bare cubic TaN(100), distorted, reaction H2 → H* + H* (dissociative adsorption), 1.54 nm² cell by r2SCAN+rVV10 (remark: its electronic state is in doubt; other bonds change too; the ideal slab's distortion is peculiar to this cell) → H-H distance at the transition state (a bond that the reaction breaks) 1.09 Å, lower bound on the transition state's imaginary frequency 819 cm-1
α-cristobalite SiO2(101) with 4.9 single silanols per nm², reaction O-VO(OiPr)2* + H → O-VO(OiPr)(OCMe2)* + H2 (hydrogen abstraction by a radical; following O-H* + VO(OiPr)3 → O-VO(OiPr)2* + iPrOH; the grafted V is bonded to one O of the surface), 1.63 nm² cell by r2SCAN+rVV10 → H-H distance at the transition state (a bond that the reaction forms) 1.18 Å, C-H distance at the transition state (a bond that the reaction breaks) 1.19 Å, lower bound on the transition state's imaginary frequency 588 cm-1